Simulation summary

We ran PBEsol on Zn2SeTe (R3m) and found that its energy relative to the P3m1 structure is -5.12 meV/atom.